Computed values

| Crystal | System | Theory | Remark | Result |
|---|---|---|---|---|
| bare W(110) | reaction [C6H5N]H* + MoOCl4 → [C6H5N]MoCl4(OH)* at a full inhibitor layer of aniline (bound by aniline → C6H6N* + ½ H2; 2.7 per nm²), 1.48 nm² cell, gas at 10 Pa | transition-state theory on r²SCAN+rVV10 | not checked against measurements; the product can fall back, so it assumes a further step that takes 1 s; with estimated vibrations | log10 of net reaction events per site per second at 250 °C, disregarding competing reactions -8.0; log10 of net reaction events per site per second at 400 °C, disregarding competing reactions -6.2; log10 of net reaction events per site per second at 550 °C, disregarding competing reactions -5.1 |
| amorphous HfO2 with 6.7 OH per nm² | reaction O-[C3H7Cl2Si]* + HfCl4 → O-HfCl3* + [C3H7Cl2Si]Cl* at a full inhibitor layer of trichloro(propyl)silane (bound by Si(nPr)Cl3 + H* → SiC3H7Cl2* + HCl; 2.5 per nm²), less one molecule per cell,, 1.19 nm² cell, gas at 10 Pa | transition-state theory on r²SCAN+rVV10 | not checked against measurements; an unconfirmed saddle; one patch of a glass that a learned potential made; the product can fall back, so it assumes a further step that takes 1 s; with estimated vibrations | log10 of net reaction events per site per second at 150 °C, disregarding competing reactions -16.3; log10 of net reaction events per site per second at 250 °C, disregarding competing reactions -13.1; log10 of net reaction events per site per second at 350 °C, disregarding competing reactions -11.1 |
| bare rhodium(111) | reaction [C4H9S]* + Hf(NMe2)4 → NMe2* + [C4H9S]Hf(NMe2)3 (Hf(NMe2)4 = tetrakis(dimethylamido)hafnium) at a full inhibitor layer of butanethiol (bound by BuSH → C4H9S* + ½ H2; 7.0 per nm²), less one molecule per cell,, supercell area 0.99 nm², p_gas = 10 Pa | transition-state theory on optB88-vdW//r²SCAN+rVV10 | not checked against measurements; a surface atom is drawn up, over an unknown barrier; an inhibitor lifts off the surface, over an unknown barrier; from a constrained structure, not a true saddle; its electronic state is in doubt; r2SCAN+rVV10's magnetism here may be an artefact; the final products' energy is unknown; the reference layer relaxed to a lower form; with estimated vibrations | log10 of net reaction events per site per second at 150 °C, disregarding competing reactions -37.8; log10 of net reaction events per site per second at 250 °C, disregarding competing reactions -31.9; log10 of net reaction events per site per second at 350 °C, disregarding competing reactions -27.8 |
| a-Al2O3 with a surface OH coverage of 7.2 per nm² | reaction [C6H5O3P]H* + MoCl5 → [C6H5O3P]MoCl4* + HCl at a full inhibitor layer of phenylphosphonic acid (bound by PhPO3H2 + OH* → PC6H6O3* + H2O; 3.6 per nm²), supercell area 1.11 nm², p_gas = 10 Pa | transition-state theory on r²SCAN+rVV10 | not checked against measurements; a chelated product may be lower; one patch of a glass that a learned potential made; the slab has a lower form; with estimated vibrations | log10 of net reaction events per site per second at 250 °C, disregarding competing reactions -13.7; log10 of net reaction events per site per second at 400 °C, disregarding competing reactions -11.2; log10 of net reaction events per site per second at 550 °C, disregarding competing reactions -9.6 |